The neutral O vacancy in a sheet of Tl₂O (dithallium oxide) (supercell of 36 atoms) was studied in DFT-PBEsol (remark: doubtful: the moment doesn't fit the electron count, so bands are partly filled on this k-mesh), where its calculated gap between the highest occupied and lowest unoccupied levels equals 0.000 eV.
Within MACE-MPA-0 (machine-learned potential), CaMn2Se4 [Fd-3m] (remark: not the ground state) is found to have a G_Hill of 6.21 GPa, a polycrystalline Young's modulus (Hill) of 18.01 GPa, an elastic constant C11 of 60.76 GPa, an elastic constant C12 of 59.11 GPa, an elastic constant C44 of 16.95 GPa and an ω_max(Γ) of the simulation cell of 242.4 cm^-1.
Within DFT-PBEsol, ordered AlAs₀.₁₂₅P₀.₈₇₅ [P3m1, No. 156] is found to have a reciprocal of the direction-averaged inverse hole effective mass of 0.410 mₑ and a formation energy referenced to the P63mc phases of AlAs and AlP of 2.397 meV atom⁻¹.
Within DFT-PBE, the (11-20) face of N-phase sodium metaniobate (8.2 Å thick film) is found to have an electron affinity (EA) of 4.3 eV.